DFT results

With transition-state theory on optB88-vdW//r²SCAN+rVV10, we obtain for the reaction Co(CO)2* + H2 → Co(CO)(H2)* + CO on a-SiO2 at 4.1 OH nm⁻² with surface-bound O-Co(CO)2* from the CpCo(CO)2 + O-H* ligand-exchange step with cyclopentadiene elimination (surface cell area 1.45 nm², p = 10 Pa) (remark: not checked against measurements; a lower path may exist; no saddle was found; one patch of a glass that a learned potential made; the precursor's own reaction is doubtful; the slab has a lower form) a log10 of the reactive sticking coefficient at 250 °C of -13.6.
Calculations on the reaction MoCl5 → MoCl4* + Cl* at a full inhibitor layer of acetylacetone (enol) (bound by Hacac → C5H7O2* + ½ H2; 2.5 per nm²) on bare Ru(0001) slab (surface cell area 1.57 nm², p = 10 Pa) with transition-state theory on rev-vdW-DF2//r²SCAN+rVV10 (remark: not checked against measurements; from a constrained structure, not a true saddle; its electronic state is in doubt; the inhibitors move aside, over an unknown barrier; the rate leaves out the wait in a deeper state, so may be far too fast; the top may be a constrained point on the way into the layer; with estimated vibrations) yield a log10 of the reactive sticking coefficient at 400 °C of -0.3.
Calculations on the reaction Mo(C6H6)2 → C12H11Mo* + H* (by C-H scission) at a full inhibitor layer of butanethiol (bound by BuSH → C4H9S* + ½ H2; 6.1 per nm²) on bare W(110) slab (surface cell area 1.48 nm², p = 10 Pa) with transition-state theory on r²SCAN+rVV10 (remark: not checked against measurements; a structure isn't fully relaxed; from a constrained structure, not a true saddle; the inhibitors move aside, over an unknown barrier; with estimated vibrations) yield a log10 of the reactive sticking coefficient at 250 °C of -61.1.
With transition-state theory on rev-vdW-DF2//r²SCAN+rVV10, we obtain for the reaction Ru(EtCp)2 → C14H17Ru* + H* (by C-H scission, on the surface's metal atoms; Ru(EtCp)2 = bis(ethylcyclopentadienyl)ruthenium) at a full inhibitor layer of octylphosphonic acid (bound by OctPO3H2 → PC8H18O3* + ½ H2; 5.0 per nm²), less one molecule per cell, on bare TiN(100) surface (surface cell area 1.78 nm², p = 10 Pa) (remark: not checked against measurements; a lower path may exist; from a constrained structure, not a true saddle; with estimated vibrations) a log10 of the reactive sticking coefficient at 250 °C of -35.3.
Calculations on the reaction Mo(PhEt)2 → C16H19Mo* + H* (by C-H scission; Mo(PhEt)2 = bis(ethylbenzene)molybdenum) on bare Co(0001) slab (surface cell area 1.47 nm², p = 10 Pa) with transition-state theory on optB88-vdW//r²SCAN+rVV10 (remark: r2SCAN+rVV10 missed its lab check on sticking probabilities; a higher saddle may lie on the way; a lower path may exist; a structure isn't fully relaxed; with estimated vibrations) yield a log10 of the reactive sticking coefficient at 250 °C of 0.0.
With transition-state theory on ωB97M-V//r²SCAN+rVV10, we obtain for the reaction [C4H9S]* + Y(MeCp)3 → MeCp* + [C4H9S]Y(MeCp)2 (Y(MeCp)3 = tris(methylcyclopentadienyl)yttrium) at a full inhibitor layer of butanethiol (bound by BuSH + OH* → C4H9S* + H2O; 3.3 per nm²) on amorphous HfO2 with 6.7 OH per nm² (1.19 nm² cell, gas at 10 Pa) (remark: not checked against measurements; from a constrained structure, not a true saddle; one patch of a glass that a learned potential made; with estimated vibrations) a log10 of the reactive sticking coefficient at 250 °C of -9.1.
Calculations on the reaction MoCl5 → MoCl4* + Cl* at a full inhibitor layer of pinacolborane (bound by HBpin → BC6H12O2* + ½ H2; 2.6 per nm²), less one molecule per cell, on bare Mo(110) slab (surface cell area 1.54 nm², p = 10 Pa) with transition-state theory on optB88-vdW//r²SCAN+rVV10 (remark: not checked against measurements; an upper limit; with estimated vibrations) yield a log10 of the reactive sticking coefficient at 400 °C of 0.0.